{"formula": "Hf2MoCd", "sg": "P4/mmm", "xc": "DFT-PBEsol", "remark": "without LO-TO splitting", "highest zone-center phonon [cm-1]": 197}
{"formula": "Li2ZnSiS2Te2", "sg": "C2", "xc": "HSE06+BSE", "median energy of the optical transitions [eV]": 5.352}
{"formula": "C4H6O2", "sg": "Fdd2", "case": "at 4 GPa", "xc": "HSEsol", "calculated band gap [eV]": 6.05}
{"formula": "Ga7AlTe8", "sg": "P3m1", "xc": "optB88-vdW", "remark": "doubtful: it includes the strain energy of another functional's geometry", "formation energy [eV/atom]": -0.36}
{"formula": "trirutile Ta2VO6", "case": "+1% biaxial strain in the (001) plane", "xc": "DFT-r2SCAN", "remark": "not the ground state", "lattice constant a [Å]": 4.827, "lattice constant c [Å]": 9.061, "density [g/cm³]": 8.005, "mean distance to the nearest neighbour [Å]": 2.001, "shortest distance from Ta to its first shell of neighbours [Å]": 1.980, "longest distance from Ta to its first shell of neighbours [Å]": 2.014, "measured": "unstrained Ta2VO6 (trirutile, P42/mnm): a = 4.758, c = 9.159 Å"}
{"formula": "Sr3Mg2Li2As4", "sg": "P-3m1", "xc": "PET-OMat-S+D3(BJ) (machine-learned potential)", "shear modulus (Hill average) [GPa]": 36.97, "Young's modulus (Hill average) [GPa]": 87.92, "elastic constant C11 [GPa]": 100.5, "elastic constant C12 [GPa]": 22.54, "elastic constant C13 [GPa]": 26.97, "elastic constant C33 [GPa]": 73.33}
{"formula": "HfSn3S4Se2Te2", "sg": "Cm", "case": "-2.4% biaxial strain in the (001) plane", "xc": "rev-vdW-DF2", "volume [Å³/atom]": 25.6}
{"formula": "Zr4B3C", "sg": "Pm-3m", "xc": "DFT-r2SCAN", "remark": "doubtful: two programs disagree under PBEsol", "refractive index at 589 nm": 1.990, "extinction coefficient at 589 nm": 2.548, "refractive index at 193 nm": 1.702}
{"formula": "BaFeNiP2", "sg": "F222", "xc": "DFT-r2SCAN", "transverse speed of sound in a polycrystal [km/s]": 2.865, "elastic Debye temperature [K]": 357.1}
{"formula": "MgCd3Te4", "sg": "Pmm2", "xc": "vdW-DF-C09", "remark": "doubtful: it includes the strain energy of another functional's geometry", "energy relative to the I-42m order [meV/atom]": -0.383}
{"formula": "Sr6TaO8", "sg": "Fm-3m", "xc": "DFT-PBEsol", "bulk modulus [GPa]": 86}
{"formula": "Sc3HfAg4", "sg": "P4/mmm", "xc": "DFT-PBEsol", "density of states within about 0.2 eV of the Fermi level [states/eV per atom]": 0.999, "shear modulus (Hill average) [GPa]": 26.09, "Young's modulus (Hill average) [GPa]": 71.93, "elastic constant C11 [GPa]": 109.4, "elastic constant C12 [GPa]": 93.10, "elastic constant C13 [GPa]": 91.43}
{"formula": "Ca3HfSnO7", "sg": "I4mm", "xc": "MACE-MPA-0 (machine-learned potential)", "formation energy [eV/atom]": -2.86}
{"formula": "Cd3ZnS4", "sg": "R-3m", "case": "at 4 GPa", "xc": "PBEsol+D3", "volume [Å³/atom]": 17.6}
{"formula": "MgSnGeO5", "sg": "C2/c", "xc": "DFT (LDA)", "calculated smallest direct gap [eV]": 2.091}
{"formula": "CaZn7O12", "sg": "Im-3", "xc": "DFT-PBEsol", "calculated band gap [eV]": 0.00}